Q: What does DFT (PBE) give for Ti2VMoSi8 [No. 21]?
A: The DOS near EF (about ±0.4 eV) is 0.382 states/eV per atom.

Task: estimate the DFT-LDA result for AlTaSe4 [No. 187] (external pressure of 1.5 GPa).
Answer: DOS near EF (about ±0.4 eV) 0.668 states/eV per atom

Task: estimate the TPSS result for SnSi5C4Ge2 [No. 156] (+3% (10-10) biaxial strain).
Answer: DOS near EF (about ±0.4 eV) 0.204 states/eV per atom

Task: estimate the WC result for MgY [P-6m2].
Answer: DOS near EF (about ±0.4 eV) 1.061 states/eV per atom

Q: What does DFT (PBE) give for Nb2WCN2 [Amm2]?
A: The DOS near EF (about ±0.4 eV) is 0.129 states/eV per atom.

Q: What does r2SCAN+rVV10 give for Sn2WMoSe8 [No. 44] (+2.4% strain applied along the [001] axis)?
A: The DOS near EF (about ±0.4 eV) is 0.186 states/eV per atom, the elastic strain energy is 5.029 meV per atom and the applied uniaxial stress (σ > 0 for tension) is 3.025 GPa.

Q: What does DFT (PBE) give for Fe13Sn3 [No. 221]?
A: The DOS near EF (about ±0.4 eV) is 0.868 states/eV per atom, the spin polarisation in the vicinity of the Fermi level is -24.19 % and the highest spin magnetic moment among all atomic sites is 2.620 μB.

Task: estimate the DFT (r2SCAN) result for MoWN2 [No. 156].
Answer: DOS near EF (about ±0.4 eV) 0.434 states/eV per atom

Q: What does DFT (PBEsol) give for alpha-Ti3AlC2?
A: The DOS near EF (about ±0.4 eV) is 0.321 states/eV per atom.

Task: estimate the DFT (PBEsol) result for Sn3PbGe4Si4 [No. 8] (-0.5% strain applied along the [010] axis).
Answer: DOS near EF (about ±0.4 eV) 0.069 states/eV per atom, elastic strain energy 0.218 meV per atom and applied uniaxial stress (σ > 0 for tension) -0.481 GPa

Task: estimate the DFT (PBE) result for In4Al2N3As3 [No. 8].
Answer: DOS near EF (about ±0.4 eV) 0.195 states/eV per atom

Task: estimate the DFT-LDA result for Mo3ReS8 [No. 44].
Answer: DOS near EF (about ±0.4 eV) 0.236 states/eV per atom

Q: What does DFT (PBEsol) give for Mo7CrN8 [P3m1] (+1.2% biaxial strain in the (0001) plane) (remark: doubtful: the average over energy may be far from the value at the Fermi level itself, and can even change the other way)?
A: The DOS near EF (about ±0.4 eV) is 0.429 states/eV per atom.

Q: What does DFT (PBEsol) give for Zr7C3N4 [No. 12]?
A: The DOS near EF (about ±0.4 eV) is 0.268 states/eV per atom.

Q: What does DFT-LDA give for Li4Fe3NiO8 [No. 166] (remark: doubtful)?
A: The DOS near EF (about ±0.4 eV) is 0.666 states/eV per atom and the spin polarisation in the vicinity of the Fermi level is -55.86 %.

Q: What does DFT (PBE) give for NbO2 [No. 12] (+0.75% (001) biaxial strain) (remark: doubtful: the average over energy may be far from the value at the Fermi level itself, and can even change the other way)?
A: The DOS near EF (about ±0.4 eV) is 0.316 states/eV per atom.

Task: estimate the DFT (PBE) result for MnFe2Pt2Ni7 [No. 25].
Answer: DOS near EF (about ±0.4 eV) 0.804 states/eV per atom, spin polarisation in the vicinity of the Fermi level -38.28 % and highest spin magnetic moment among all atomic sites 3.481 μB

Task: estimate the DFT (PBEsol) result for Hf2CN [No. 12].
Answer: DOS near EF (about ±0.4 eV) 0.204 states/eV per atom

Q: What does DFT (PBEsol) give for Ta5NbC6 [No. 12] (-0.8% strain applied along the [100] axis)?
A: The DOS near EF (about ±0.4 eV) is 0.311 states/eV per atom, the elastic strain energy is 1.150 meV per atom and the applied uniaxial stress (σ > 0 for tension) is -3.877 GPa.

Q: What does GFN1-xTB (tight binding) give for GeSi6C6Sn [No. 160] (uniaxial [11-20] strain of +2%, laterally clamped)?
A: The DOS near EF (about ±0.4 eV) is 0.078 states/eV per atom.

Task: estimate the PBE+D3(BJ) result for W2Hf2Se7Te [No. 156] (with the lattice vectors of W2Re2Se7Te).
Answer: DOS near EF (about ±0.4 eV) 0.347 states/eV per atom

Task: estimate the SCAN result for RuNi3Si8 [No. 65].
Answer: DOS near EF (about ±0.4 eV) 0.227 states/eV per atom

Q: What does rev-vdW-DF2 give for Si7C6Ge [No. 160]?
A: The DOS near EF (about ±0.4 eV) is 0.127 states/eV per atom.

Task: estimate the PBE+D3(BJ) result for AlB2P3 [No. 156].
Answer: DOS near EF (about ±0.4 eV) 0.299 states/eV per atom

Q: What does SCAN give for Pd6MnO8 [No. 225]?
A: The DOS near EF (about ±0.4 eV) is 0.560 states/eV per atom, the spin polarisation in the vicinity of the Fermi level is -0.60 % and the highest spin magnetic moment among all atomic sites is 2.816 μB.

Task: estimate the DFT-LDA result for Au2CuInSn4 [No. 31] (external pressure of 1.5 GPa).
Answer: DOS near EF (about ±0.4 eV) 0.383 states/eV per atom

Q: What does DFT (PBEsol) give for In3Ag5O4 [No. 12] (remark: doubtful: the average over energy may be far from the value at the Fermi level itself, and can even change the other way)?
A: The DOS near EF (about ±0.4 eV) is 0.203 states/eV per atom.

Task: estimate the DFT (PBEsol) result for Ti2PtNiSi2 [No. 11] ([100]–[010] shear strain: +1.12%) (remark: doubtful: the average over energy may be far from the value at the Fermi level itself, and can even change the other way).
Answer: DOS near EF (about ±0.4 eV) 0.515 states/eV per atom

Q: What does DFT-LDA give for Cu2Al2HfSnO8 [Imm2]?
A: The DOS near EF (about ±0.4 eV) is 0.347 states/eV per atom, the spin polarisation in the vicinity of the Fermi level is -19.65 % and the highest spin magnetic moment among all atomic sites is 0.131 μB.

Task: estimate the rev-vdW-DF2 result for Sn2Te3S [Cm] (-3% biaxial strain in the (010) plane).
Answer: DOS near EF (about ±0.4 eV) 0.552 states/eV per atom, elastic strain energy 7.533 meV per atom and ⟨σ∥⟩ (tension positive) -1.190 GPa

Q: What does DFT (PBE) give for Si8C7Ge [Pm] (+1% biaxial strain in the (001) plane, other dimensions held)?
A: The DOS near EF (about ±0.4 eV) is 0.083 states/eV per atom, the elastic strain energy is 2.738 meV per atom and the ⟨σ∥⟩ (tension positive) is 4.355 GPa.

Task: estimate the DFT (PBE) result for SnFeGe [No. 46] (ferromagnetic (001) planes stacked antiferromagnetically).
Answer: DOS near EF (about ±0.4 eV) 0.441 states/eV per atom, highest spin magnetic moment among all atomic sites 1.740 μB and energy relative to the ferromagnetically initialized state -38.50 meV per Fe atom